First-principles data

According to r2SCAN+rVV10, the clean (110) surface of rutile-phase GeO2 following HCl adsorption to a coverage of 3.7 molecules/nm² (in-plane supercell area: 1.07 nm2) (remark: from a provisional projection; sensitive to the slab's thickness) has a mean Cl-Ge ICOHP (added Cl bonded to 1 Ge) of -5.48 eV and a mean Cl-Ge bond order ICOBI (added Cl bonded to 1 Ge) of 0.68.

At the r2SCAN+rVV10 level, Ge(111)-H surface (one H on each top Ge atom) at an adsorbed HCl coverage of 4.8 per nm² (in-plane supercell area: 1.25 nm2) (remark: a rebuilt layer, which a real surface needn't reach; from a provisional projection) shows a mean Cl-Ge ICOHP (added Cl bonded to 1 Ge) of -5.96 eV and a mean Cl-Ge bond order ICOBI (added Cl bonded to 1 Ge) of 0.84.